DFT results

cubic GaLiPdZr in F-43m; mTASK; CBM effective mass 1.09 m0
rhombohedral ordered Mg0.5Zn0.5Se0.5Te0.5 in R3m; DFT (PBEsol); CBM effective mass 0.13 m0
monoclinic ordered Ba2PI0.5Br0.5 in P2/m; r²SCAN+D4 (remark: doubtful); CBM effective mass 0.47 m0
YNaSTe in Cmmm; r²SCAN-L; CBM effective mass 0.40 m0
tetragonal HgMgN2Sr in I4mm; HSE12s; CBM effective mass 0.56 m0
InAl3Sb2As2 in Cm; HSE06 hybrid DFT; CBM effective mass 0.11 m0
tetragonal ordered Cs0.5Rb0.5NaS in P4mm; r2SCAN meta-GGA; CBM effective mass 0.30 m0
rhombohedral ordered In0.2Al0.8P0.8Sb0.2 in R3m; r²SCAN+D3(BJ)-ATM+SOC; CBM effective mass 0.35 m0
rhombohedral Al2Ga2In3P7 in R3m; r2SCAN meta-GGA; CBM effective mass 0.15 m0
ScAlWO6 in P-31c; r2SCAN meta-GGA (remark: doubtful); CBM effective mass 1.13 m0
monoclinic Mg4N6NbP in Cm; r2SCAN meta-GGA (remark: doubtful); CBM effective mass 1.00 m0
orthorhombic ordered AlAs0.75Sb0.25 in Amm2; MN15-L (remark: doubtful); CBM effective mass 0.31 m0